DFT results

WNi2Rh [Pnma] by r²SCAN -> enthalpy of formation -0.15 eV per atom
GaMgRu2Sc4 [R-3m] by r²SCAN -> DOS(E_F) 0.46 per eV per atom